SmPd5Au4 [Cmmm] | DFT-r2SCAN | ρ(300 K): 9 μΩ cm
Hf3Ti2B8N [P-6m2] | DFT-r2SCAN | ρ(300 K): 11 μΩ cm